First-principles data

transition-state theory on r²SCAN+rVV10 with PBEsol's prefactor gives a lone Pd adatom at a square-microfaceted A step on Hf(0001) (remark: this method missed its lab check on barriers; the slab's magnetism may be an artefact; the prefactor is assumed, and may be tenfold off) a k_ex,down per path (T = 25 °C) of 5.8e-06 s⁻¹, a k_ex,down per path (T = 100 °C) of 0.020 s⁻¹, a k_ex,down per path (T = 250 °C) of 220 s⁻¹ and a k_ex,down per path (T = 400 °C) of 38000 s⁻¹.